Computed values

## Na(110)/baddeleyite-type HfO<sub>2</sub>(111)
r²SCAN+rVV10 results
remark: this method failed a lab check: a work of adhesion's change between two substrates
separation work: 0.640 J m⁻²
work of adhesion (capped at twice the metal surface energy): 0.526 J m⁻²
angle of contact: 0 degrees

## C<sub>49</sub>-TiSi<sub>2</sub>/CdSe(0001) stack
r²SCAN with HSE06 band edges results
remark: this method failed a lab check: a barrier's change between two contacts on one III–V crystal; this method failed a lab check: a barrier's change between two nitrides or other such compounds on Si or Ge
n-type SBH: -0.0950 eV
p-type SBH: 1.51 eV

## cubic CsPbF<sub>3</sub>(100) contacted by bcc V(100)
r²SCAN+rVV10 with HSE06 band edges results
remark: this method failed a lab check: a barrier's change between two metals on one substrate
n-type SBH: 1.36 eV
p-type SBH: 1.41 eV

## Fm-3m TiN(100) on R-3m RbSmO2(0001)
r²SCAN+rVV10 results
remark: this method failed a lab check: work of separation
ideal work of separation (W<sub>sep</sub>): 0.250 J m⁻²

## C40 NbGe<sub>2</sub>(0001) with a bcc Li(110) overlayer, coincidence cell 3
r²SCAN+rVV10 results
ideal work of separation (W<sub>sep</sub>): 1.98 J m⁻²
shortest interatomic distance across the interface: 2.53 Å
interfacial contact potential: -1.03 eV

## chalcopyrite AgAlTe<sub>2</sub>(110) contacted by tetragonal ZrH<sub>2</sub>(101), coincidence cell 2
r²SCAN+rVV10 with HSE06 band edges results
remark: this method failed a lab check: a barrier's change between two metals on one substrate
n-type SBH: 0.660 eV
p-type SBH: 1.30 eV

## orthorhombic MgB<sub>4</sub>(101) with a cubic YPt<sub>3</sub>(100) overlayer
r²SCAN+rVV10 results
shortest interatomic distance across the interface: 2.07 Å
potential step due to the interface dipole: 2.03 eV

## PtSSe on MgAl2Se4
r²SCAN+rVV10 with HSE06 band edges results
conduction band lineup (PtSSe measured from MgAl<sub>2</sub>Se<sub>4</sub>): -0.600 eV